Sb$_2$Al$_3$As$_5$ (R3m, rhombohedral) by SevenNet-0 (machine-learned potential) -> energy of formation -0.25 eV per atom
Ga$_2$NP (P3m1, trigonal) by MACE-MPA-0 (machine-learned potential) -> energy of formation -0.21 eV per atom
InBe$_2$N$_2$Cl (P$\bar{6}$m2, hexagonal) by MS2 -> energy of formation -0.39 eV per atom
Hg$_2$SSe (P3m1, trigonal) by PET-OMat-S (machine-learned potential) -> energy of formation -0.15 eV per atom
InSb$_3$Te$_6$ (R3m, rhombohedral) by PBE+D3(BJ) -> energy of formation -0.16 eV per atom
CoCu (P63/mmc) by PET-OMat-S (machine-learned potential) -> energy of formation 0.14 eV per atom
Sr$_2$SO$_5$ (C2/m, monoclinic) by r²SCAN -> energy of formation -2.52 eV per atom
In$_6$P$_5$As (P$\bar{4}$m2, tetragonal) by DFT-LDA -> energy of formation -0.21 eV per atom